{"formula": "Cl5 Fe1 Sr1 Tl1", "sg": "C2/c", "xc": "r²SCAN+U+rVV10", "formation energy [eV/atom]": -1.7}
{"formula": "Ba1 Ir2 Zn1", "sg": "R3m", "xc": "r2SCAN meta-GGA", "formation energy [eV/atom]": -0.3}
{"formula": "Au5 Sr1", "sg": "R32", "xc": "r2SCAN meta-GGA", "formation energy [eV/atom]": -0.3}
{"formula": "Sr6N3HI2", "sg": "P-3m1", "xc": "r²SCAN+rVV10", "formation energy [eV/atom]": -1.2}
{"formula": "Ge4 Ir1 Pt3 Sc2", "sg": "P-4m2", "xc": "r2SCAN meta-GGA", "formation energy [eV/atom]": -0.8}
{"formula": "Co1 Cs1 P2 Ru1", "sg": "I-4m2", "xc": "r2SCAN meta-GGA", "formation energy [eV/atom]": -0.7}
{"formula": "Al1 Ge2 Y2", "sg": "P4/mbm", "xc": "r2SCAN meta-GGA", "formation energy [eV/atom]": -0.8}
{"formula": "H2 Li2 Te1", "sg": "Immm", "xc": "r2SCAN meta-GGA", "formation energy [eV/atom]": -0.6}
{"formula": "La5 Se4 Zn1", "sg": "I4/mmm", "xc": "r²SCAN+rVV10", "formation energy [eV/atom]": -1.8}
{"formula": "Zr2At5Cl", "sg": "Amm2", "xc": "r²SCAN+rVV10", "formation energy [eV/atom]": -1.0}
{"formula": "Fe1 Ge4 Mg1", "sg": "I4/mcm", "xc": "r2SCAN meta-GGA", "formation energy [eV/atom]": 0.1}
{"formula": "Rh3 Sn4 Sr2", "sg": "Fmmm", "xc": "r2SCAN meta-GGA", "formation energy [eV/atom]": -0.6}
{"formula": "Ag2 Ce1 S3", "sg": "Cmmm", "xc": "r2SCAN meta-GGA", "formation energy [eV/atom]": -1.1}
{"formula": "B2 Ir3 Sm1", "sg": "P6/mmm", "xc": "r2SCAN meta-GGA", "formation energy [eV/atom]": -0.7}
{"formula": "F1 Na3 Te1", "sg": "Pm-3m", "xc": "r2SCAN meta-GGA", "formation energy [eV/atom]": -1.9}
{"formula": "CrMnAu2", "sg": "I-4m2", "xc": "r2SCAN meta-GGA", "formation energy [eV/atom]": -0.2}
{"formula": "TlFeBr4", "sg": "Pnna", "xc": "r²SCAN+U+rVV10", "formation energy [eV/atom]": -0.8}
{"formula": "Al2 Ba5 Si7", "sg": "C2/m", "xc": "r2SCAN meta-GGA", "formation energy [eV/atom]": -0.5}
{"formula": "Er2 O14 S2 Te2 Zn1", "sg": "P-1", "xc": "r2SCAN meta-GGA", "formation energy [eV/atom]": -2.1}
{"formula": "LaGaSe2", "sg": "Cm", "xc": "r²SCAN+rVV10", "formation energy [eV/atom]": -1.6}
{"formula": "Cu2 Ge2 La1", "sg": "P4/nmm", "xc": "r2SCAN meta-GGA", "formation energy [eV/atom]": -0.6}
{"formula": "Ag3 Au1 In4 Sr2", "sg": "P-4m2", "xc": "r2SCAN meta-GGA", "formation energy [eV/atom]": -0.4}
{"formula": "C6H15CdN9O3", "sg": "Cc", "xc": "r²SCAN+rVV10", "formation energy [eV/atom]": -0.3}
{"formula": "P2 Pd4 Y1", "sg": "Pnma", "xc": "r2SCAN meta-GGA", "formation energy [eV/atom]": -0.9}
{"formula": "ScHf3", "sg": "Imm2", "xc": "r2SCAN meta-GGA", "formation energy [eV/atom]": 0.0}
{"formula": "C13H19ClO4", "sg": "P2_1", "xc": "r²SCAN+rVV10", "formation energy [eV/atom]": -0.3}
{"formula": "Au11 Mn3", "sg": "C2/m", "xc": "r2SCAN meta-GGA", "formation energy [eV/atom]": -0.2}
{"formula": "Cs3NaHg2F9", "sg": "P-3m1", "xc": "r2SCAN meta-GGA", "formation energy [eV/atom]": -2.3}
{"formula": "C17H19ClO", "sg": "P-1", "xc": "r²SCAN+rVV10", "formation energy [eV/atom]": -0.1}
{"formula": "Ca1 Mg1 P1 Sb1 Sr1", "sg": "Cmc2_1", "xc": "r²SCAN+rVV10", "formation energy [eV/atom]": -1.1}
{"formula": "Mg2 Rh3 Sn1", "sg": "Cmmm", "xc": "r2SCAN meta-GGA", "formation energy [eV/atom]": -0.6}
{"formula": "Au5 Ca6 Rh1", "sg": "Immm", "xc": "r2SCAN meta-GGA", "formation energy [eV/atom]": -0.7}